DFT results

zirconium selenide ZrSe2 [#186] / r2SCAN+rVV10 / layer thickness between outermost nuclei: 3.13 Å / layer strain when freed: 0.0 % / layer spacing in the crystal: 6.27 Å / shortest contact between layers: 3.82 Å
KPrF4 [Pnma], (100) surface, ending in half a plane of F over 2 F and F / r2SCAN (remark: 4f levels left out) / calculated gap at face: 6.51 eV
luzonite-type Ga3InAs4, Sn_In, in the growth environment that most promotes this defect / r2SCAN+rVV10 with HSE06 band edges (remark: further charges may be stable) / formation energy with Fermi level in mid gap: -0.06 eV
Cu2ZrTe3 [C2/m], neutral Zr vacancy, Zr-rich / r2SCAN+rVV10 / formation energy: 4.40 eV
Cu2MnIn [Fm-3m], (111) surface, ending in half a plane of Mn over Cu / r2SCAN / work function: 3.85 eV
Tl3BSe3 [#11] / r2SCAN+rVV10 with HSE06 band edges / n type limit below conduction band: 0.39 eV
Mg2SnGeN4 [Pmn21], Li on Mg's site / r2SCAN with HSE06 band edges (remark: further charges may be stable) / emission width at 300 K (electron capture at charge 0): 0.47 eV
hafnium zirconium oxide HfZrO4 [#7], V_Hf–Ta_Hf, compositionally ordered alloy / r2SCAN (remark: the host may rearrange around Ta_Hf–v_Hf(+1); v_Hf(0) can rearrange into a lower defect; the host may rearrange around v_Hf(0); v_Hf can rearrange into a lower defect) / binding energy (positive if they attract) (Ta_Hf(+1) + v_Hf(0) → Ta_Hf–v_Hf(+1)): 0.33 eV
zinc-blende ZnSe [F-43m], Cr on Zn's site, in the growth that favours it most / r2SCAN with HSE06 band edges / formation energy with Fermi level at valence band top (charge +2): 0.00 eV / formation energy with Fermi level at valence band top (charge +1): 0.03 eV / formation energy with Fermi level at valence band top (charge 0): 0.85 eV / formation energy with Fermi level at valence band top (charge -1): 2.88 eV
K4Nb8SiO34P4 [#115], F_O, Wyckoff position 2g (0, 0.5, 0.75) / r2SCAN with HSE06 band edges (remark: By its imaginary polar vibration the perfect crystal would distort at 0 K, and these numbers are for the undistorted form) / transition level above valence band (+1/0): 3.48 eV / transition level below conduction band (+1/0): 0.00 eV
La2Cu2P3 [C2/m], (10-1) surface, ending in CuP over La / r2SCAN / tensile surface stress averaged over directions: 1.3 N/m
Sr2Si5N8 [#31], (100) surface plane, a half-occupied layer of Si2N4 termination above Sr2Si3N4, from the bulk band edges / HSE06 / ionization energy: 6.10 eV